Calculations on Na2CdSiSe4 (I-4) with GGA-PBEsol (remark: without LO-TO splitting) yield a maximum zone-center phonon frequency (no LO-TO splitting) of 416 cm^-1. Calculations on Hg substituting for Na in Cs2NaLi3As2 (Pm) (1 in 4) with r2SCAN+D3(BJ) yield a total spin moment per cell of 0.964 Bohr magnetons and a largest local spin magnetic moment μ_spin of 0.124 Bohr magnetons. Calculations on Fe8 Mn3 Si5 (#221) with r²SCAN yield a magnetic moment per atom of 0.56 μ_B/atom. Calculations on Al2 Ni1 Pb2 Pd1 (#115) with EAM (force field) yield an energy of mixing ΔE_mix (reference states: NiAlPb and PdAlPb, both in space group F4̄3m) of 2.207 meV per atom. Calculations on Sn substituting for P (site 1 of 4) in In3GaP2As2 (R3m) (1 in 12) with PBEsol+D3(BJ) (remark: doubtful: it includes the strain energy of another functional's geometry) yield an energy of substitution of 1.50 eV. Calculations on the point defect V_C× (site 1 of 2) in C2 Ge1 Si11 (#8) (28-atom host supercell) with r²SCAN yield a maximum host-atom displacement of 1.821 angstrom. With r²SCAN, we obtain for a (001)-oriented film of Ag1 Al1 Zr1 (ca. 11 Å thick, in the ordered crystal's own setting) a workfunction of 3.93 eV. Calculations on the Al2 Co3 Ti1(110) surface (#123) (thickness t = 4.1 Å) with PBEsol+DMFT yield a long-time d-shell moment in the paramagnet (maximum over sites) of 0.510 Bohr magnetons, a max. instantaneous d moment of 1.609 Bohr magnetons and a mass enhancement factor of 1.623. With r2SCAN+rVV10, we obtain for Cu substituting for Ni in O1-NiO2 (P-3m1) (1 in 9) an energy of substitution of 2.29 eV. Calculations on the Cl1 F2 K1(112̄0) surface (#166) (thickness t = 10.8 Å) with HSE yield an electron affinity χ of 2.22 eV. With HSE, we obtain for a sheet of PbFAt (P4/nmm) (1 layer) a calculated minimum direct band gap of 3.071 eV. With GGA-PBEsol, we obtain for the Cu1 Fe1 Pd3(010) surface (#63) (thickness t = 8.9 Å) an average DOS within approximately ±0.2 eV of the Fermi level of 0.479 states/eV per atom, a spin polarization near EF of -29.47 % and a largest local spin magnetic moment μ_spin of 3.285 Bohr magnetons. With r²SCAN, we obtain for Ti3CrN4 (R-3m) (remark: without LO-TO splitting) a maximum zone-center phonon frequency (no LO-TO splitting) of 643 cm^-1. Calculations on tantalum diselenide (#12) with DFT-LDA yield an average DOS within approximately ±0.4 eV of the Fermi level of 0.429 states/eV per atom. Calculations on the Mg2 S5 Zn3(100) surface (#44) (thickness t = 7.7 Å) with DFT-LDA yield a calculated minimum direct band gap of 2.590 eV. With r²SCAN, we obtain for the point defect As_S (site 3 of 3) in S2 Se2 Sn1 Ti1 (#8) (1 of 12 replaced) an average DOS within approximately ±0.4 eV of the Fermi level of 0.280 states/eV per atom. With GGA-PBEsol, we obtain for In substituting for Sn in PdNi2Sn (P4/mmm) (12.5% In) an average DOS within approximately ±0.4 eV of the Fermi level of 0.858 states/eV per atom. With vdW-DF, we obtain for the point defect V_S× (site 7 of 8) in Nb3 S8 W1 (#8) (36 atoms per supercell, pure elements as reference) (remark: doubtful: it includes the strain energy of another functional's geometry) a formation energy E_f of 2.48 eV. With r²SCAN, we obtain for the orthorhombic beryllium silicon nitride(010) surface (#33) (thickness t = 5.7 Å) an ionization potential of 6.81 eV. Calculations on C1 Sc4 Sn2 (#139) with GGA-PBEsol yield an elastic stiffness constant C44 of 23.84 GPa, a Poisson's ratio (Voigt–Reuss–Hill average) of 0.266, an isotropic aggregate VP of 5.466 km s⁻¹, a polycrystalline shear wave velocity of 3.086 km s⁻¹ and a Debye temperature (elastic) of 373.1 K. With GGA-PBEsol, we obtain for Lu3 Nb1 O7 (#63) a ΔEf of -3.36 eV/atom. Calculations on a 2D sheet of gallium(III) sulfide with HSE yield a calculated largest eigenvalue gap in the neighborhood of the Fermi level of 2.921 eV and a calculated highest occupied to lowest unoccupied eigenvalue gap of 2.921 eV. With HSE06@PBE, we obtain for the antifluorite lithium sulfide(110) surface (#225) (thickness t = 10.1 Å) an ionization potential of 6.13 eV. With rev-vdW-DF2, we obtain for the Ca2 Ge1 In2 Sr1(010) surface (#63) (thickness t = 5.8 Å) (remark: doubtful: it includes the strain energy of another functional's geometry) a specific surface energy of 0.51 J m-2.